DFT results

We ran RPBE on r2SCAN geometries on Hf on Ru's site in amorphous Ru70Ta30 (mean over sites) (remark: not checked against measurements; a learned potential made the glass; some hops differ from the host atom's; only 2 sites gave a value; sites were chosen for an easy hop of the host's atom) and found that its dopant–vacancy pair binding energy, adjacent Ru vacancy, positive if attractive is 0.81 eV.
When a surface Co atom (bonded to H and 9 Co, and to P of the adsorbate; 0.1 Å above the adsorbate-free surface's top heavy atom) beside intact adsorbed PH3 on clean Co(0001) surface (coverage 1.19 × 10¹⁴ cm⁻²) is calculated with RPBE ΔSCF on r2SCAN+rVV10 geometries (remark: its lab check passed, but had no case like this; its calibration, in a metal, may not carry over; at best metastable, as a reacted form is lower; about the mean of a spin-split line), the Co 2p3/2 BE (vs. EF, one-point calibration to experiment) is 778.33 eV.
We ran r2SCAN on an O atom (bonded to 1 In and 2 Ga; 4.00 Å from the defect) at an O vacancy (charge 0; the missing O was bonded to 3 Ga; nearest metals Ga at 1.4 Å, Ga at 1.7 Å, Ga at 2.1 Å, Ga at 3.1 Å and Ga at 3.6 Å) in non-crystalline In-Ga oxide of metal composition In:Ga = 1:5 (remark: such values missed their lab check; a learned potential made the glass) and found that its ¹⁷O quadrupole coupling constant (C_Q) is 4.75 MHz and its asymmetry ηQ of the quadrupole coupling tensor is 0.34.
When an ordered alloy formed by replacing 1 out of every 8 N atoms with Te in AlN (aluminum nitride) (P63mc) (hexagonal wurtzite, P3m1-symmetric Al8N7Te cell with no net charge, stretched along [0001], free of lateral and shear stress) is calculated with r2SCAN, the strain energy at 1% tensile strain is 1.2 meV atom⁻¹, the strain energy at 2.5% tensile strain is 7.4 meV atom⁻¹, the strain energy at 5% tensile strain is 28.8 meV atom⁻¹, the strain energy at 6.2% tensile strain is 44.0 meV atom⁻¹, the strain energy at 7.5% tensile strain is 61.9 meV atom⁻¹ and the strain energy at 8.8% tensile strain is 81.7 meV atom⁻¹.